Computed values

When PtSSe in P3m1 is calculated with rVV10, the D(E) averaged from about 0.4 eV below to about 0.4 eV above E_F is 0.223 states/eV per atom.
When the Ru-Cu-Al compound RuCuAl4 in P4/mcc is calculated with DFT (LDA), the D(E) averaged from about 0.4 eV below to about 0.4 eV above E_F is 0.542 states/eV per atom.